LaPN2 (C2/c) / r2SCAN / theoretical band gap 1.08 eV
Ba2Nd2Fe4O11 (No. 65) / HSE06 (remark: 4f levels left out) / theoretical band gap 3.38 eV
AgCuHgGeTe4 (No. 82) / HSE06 / theoretical band gap 0.23 eV
Sr24V15O60(AsO4) (No. 160) / HSE06 / theoretical band gap 5.28 eV
Sr4PtO6 (No. 167) / HSE06 / theoretical band gap 3.97 eV
CaZrTi2O7 (No. 2) / HSE06 / theoretical band gap 4.64 eV
PbMg16Cd7Te8Se16 (No. 6) / HSEsol / theoretical band gap 1.96 eV
kesterite Na2ZnSnS4 / HSE06 / theoretical band gap 3.10 eV [experiment: band gap = 3.1 eV (tetragonal)]
BaLu2Te4 (No. 62) / HSE06 / theoretical band gap 1.33 eV
HfRh3Ge2 (No. 194) / r2SCAN / theoretical band gap 0.00 eV
Lu3SbO7 (Cmcm) / DD-r2SCANH with spin-orbit coupling / theoretical band gap 5.77 eV
KMgBO3 (No. 198) / HSE06 / theoretical band gap 6.18 eV